Task: estimate the r2SCAN on r2SCAN+rVV10 geometries result for a surface Ru atom (bonded to 9 Ru, and to Ni of the adsorbate; level with the adsorbate-free surface's top heavy atom; one of 2 alike) beside intact adsorbed NiCp2 on bare Ru(0001) (coverage 0.99 per nm²) (remark: partly dissociated, with a bond stretched by over 18%).
Answer: initial-state Bader charge of Ru (no core hole) -0.02 e and Bader charge on Ru in the core-hole state, including the charge of the hole -0.32 e